Simulation summary

RbLiZnSe₂ (I4̄m2) was studied in SevenNet-0 (machine-learned potential), where its formation energy equals -1.1 eV/atom.
thortveitite-type Sc₂Ge₂O₇ (C2/m) was studied in rigid-ion Morse (force field), where its volume equals 13 Å³/atom.
Mo₂BP (P6₃/mmc) was studied in PBEsol+DMFT, where its computed electronic band gap equals 0.0 eV.
BeCu2Br4 (I-42m) was studied in PBEsol, where its hole effective mass (harmonic mean over directions) equals 1.039 m₀, its Hill shear modulus equals 13.49 GPa, its Young's modulus (Voigt–Reuss–Hill average) equals 35.12 GPa, its elastic modulus C11 equals 40.06 GPa and its elastic modulus C12 equals 18.82 GPa.
Al₃Co₂ (P3̄m1) was studied in TM, where its DOS near E_F (about ±0.2 eV) equals 0.789 states/eV per atom.
Within TASK, Cd3ZnTe2S2 (Pmm2) is found to have a hole effective mass (harmonic mean over directions) of 0.349 m₀.
orthorhombic SnSe (Pnma) ([100] axis strained uniaxially by -1.6%) was studied in evGW@r2SCAN, where its computed electronic band gap equals 1.0 eV. In the lab, unstrained SnSe (Pnma) shows a band gap of 0.9 eV (approximate).
Within N12-SX, SrAg₂SiSe₄ (I4̄2m) is found to have a computed electronic band gap of 0.8 eV.
Within PBEsol, TaPd₂Pt (P4/mmm) (fixed VPd₂Pt cell) (remark: without LO-TO splitting) is found to have a top zone-centre optical mode of 234 cm-1.
Within HSE03, MoP (P6̄m2) ((112̄0)-plane biaxial strain: -1.5%) is found to have a DOS near E_F (about ±0.2 eV) of 0.315 states/eV per atom, a mean carrier speed at the Fermi energy of 7.340 10⁵ m/s, a strain energy per atom of 10.77 meV per atom and an average in-plane stress (tensile positive) of -8.191 GPa.
Within HSE06, Hf₃TiP₄ (P3m1) is found to have a lowest zone-center optical phonon frequency (negative if imaginary) of 89.91 cm-1.
Within PET-MAD-S 1.6+D3(BJ) (machine-learned potential), InGaSTe (P-3m1) (-1.5% biaxial strain in the (0001) plane) is found to have a strain energy per atom of 3.169 meV per atom and an average in-plane stress (tensile positive) of -1.242 GPa.